DFT results

Calculations on Ag4ScY in #123 with r2SCAN yield a volume-normalised absorption cross-section of a small spherical particle in water over 400–700 nm of 21 μm²/μm³ and a volume-normalised absorption cross-section of a small spherical particle in water over 700–1350 nm of 6.9 μm²/μm³.
With r2SCAN, we obtain for Al4Ba2IrPt in #38 a formation energy per atom of -0.77 eV per atom.
With r²SCAN+rVV10, we obtain for Rb4Sc3UTe8 in R-3m an average Rb Bader charge of 0.77 e, an average Sc Bader charge of 1.72 e, an average U Bader charge of 1.71 e and an average Te Bader charge of -1.24 e.
With r2SCAN, we obtain for GaMg2Pd2 in #15 a principal EFG component Vzz at the Mg site of 1.22 ×10²¹ V/m², a ηQ(Mg) of 0.66, an abs(CQ) for Mg of 5.87 MHz, a frequency of the uppermost Mg NQR line of 1.64 MHz, a principal EFG component Vzz at the Pd site of -12.1 ×10²¹ V/m² and a ηQ(Pd) of 0.33.
Calculations on AlCrF5 in #71 with r²SCAN+U yield an Al–F nearest-neighbor distance of 1.79 Å and a Cr–F nearest-neighbor distance of 1.95 Å.
Calculations on Rb2HgCl4 in P21/m with r²SCAN+rVV10 yield a CBM effective mass of 0.70 m_e.
With r2SCAN, we obtain for As2Ni7Sb in #139 an average Ni Bader charge of 0.04 e, an average Sb Bader charge of 0.25 e and an average As Bader charge of -0.28 e.
With r²SCAN+U, we obtain for FeNa3O12S3 in #148 an elastic constant C15 of 3.1 GPa.
With r2SCAN, we obtain for Ca2YMgSe4 in P2/m a formation energy per atom of -1.98 eV per atom.
With r2SCAN, we obtain for Ni4Sc7Y3 in #12 an electronic DOS at the Fermi energy of 0.74 per eV per atom.
With r2SCAN, we obtain for Pd4Zn in #43 a number of electrons in occupied 4d states per Pd atom of 9.4, a DOS-weighted average of E − EF over occupied Pd 4d states of -2.44 eV, a number of electrons in occupied 3d states per Zn atom of 10 and a DOS-weighted average of E − EF over occupied Zn 3d states of -6.85 eV.
With r²SCAN+rVV10, we obtain for Au2CeCs2Se4 in #12 an average Cs Bader charge of 0.77 e, an average Ce Bader charge of 1.83 e, an average Au Bader charge of -0.10 e and an average Se Bader charge of -0.79 e.
With r²SCAN+U, we obtain for NbO4Pu in #15 an energy above hull (E_hull) of 0.0 meV atom⁻¹ and a ρ of 8.37 g/cm³. Measurements on NbO4Pu (C2/c) find a density of 8.29 g/cm³ (monoclinic).
Calculations on CaGe(BO3)2 in C2/c with r2SCAN yield an elastic shear modulus of 66.7 GPa, a modulus of elasticity in tension of 172 GPa, a Poisson's ratio σ of 0.29, a ρ of 3.76 g/cm³, an inverse volume compressibility of 124 GPa and a universal anisotropy factor AU of 1.6.
Calculations on Ag2BeGeSe4 in #82 with r2SCAN yield a bulk/shear modulus ratio of 3.22, a speed of longitudinal sound waves of 3.90 km/s, a shear wave velocity of 1.83 km/s, a Debye sound velocity vD of 2.06 km/s, a Debye temperature of 215 K and a minimum phonon thermal conductivity of 0.52 W m⁻¹ K⁻¹.
Calculations on Ca3PdPt8 in #166 with r2SCAN yield a reflectivity (450 nm) of 54 %, a reflectivity (550 nm) of 63 %, a reflectivity (633 nm) of 64 % and a reflectivity (650 nm) of 65 %.